## RuMo [P3m1, trigonal]
rSCAN results
density of states within about 0.2 eV of the Fermi level: 0.836 states/eV per atom